Simulation summary

rhombohedral Zr6BI12 in R-3, rhombohedral, neutral zirconium-on-iodine antisite (3-fold site), 38 atoms per supercell, pure elements as reference by HSE06 (remark: doubtful: it includes the strain energy of another functional's geometry) → ΔE_f 4.84 eV